Simulation summary

DFT (r2SCAN) predicts that Ta<sub>4</sub>CS<sub>5</sub> in C2/m, #12 has a calculated band gap of 0.00 eV. DFT (r2SCAN) predicts that neutral V<sub>N</sub> (site 2 of 3) in Ga<sub>2</sub>Al<sub>4</sub>N<sub>3</sub>P<sub>3</sub> in Cm, #8 (pure-element reservoirs, 24-atom supercell) has a formation energy of 3.78 eV. DFT (r2SCAN) gives W<sub>Ti</sub> in ScTiNi<sub>4</sub>Al<sub>2</sub> in P4/mmm, #123 (1 in every 4 substituted) a substitution energy of 1.61 eV. DFT-PBEsol gives Pt<sub>3</sub>SO<sub>3</sub> in R-3c, #167 (remark: doubtful) a density of states within about 0.4 eV of the Fermi level of 0.860 states/eV per atom.